First-principles data

rhombohedral sodium hexafluorobismuthate (R-3)
functional: r2SCAN+rVV10, averaged at 300 K
direction-averaged hole mass: 17.15 mₑ

InSnF3 (P-1)
functional: r2SCAN, averaged at 300 K
direction-averaged hole mass: 1.03 mₑ

monoclinic BeInF<sub>5</sub> (C2/c)
functional: r2SCAN+rVV10, averaged at 300 K
direction-averaged hole mass: 7.30 mₑ

tetragonal titanium dioxide (I-42d)
functional: r2SCAN+rVV10, averaged at 300 K
direction-averaged hole mass: 2.09 mₑ
experiment: TiO2 (anatase, I41/amd): hole mass 0.8 m_e (298 K)

rhombohedral cadmium chloride (R-3m)
functional: r2SCAN+D4, averaged at 300 K
direction-averaged hole mass: 1.83 mₑ

rhombohedral GeClF<sub>3</sub> (R3m)
functional: r2SCAN+rVV10, averaged at 300 K
direction-averaged hole mass: 14.03 mₑ

vacancy-ordered double perovskite cesium hexachlorostannate (Fm-3m)
functional: r2SCAN+rVV10, averaged at 300 K
direction-averaged hole mass: 2.47 mₑ

calcite-type indium borate (R-3c)
functional: r2SCAN, averaged at 300 K
direction-averaged hole mass: 1.78 mₑ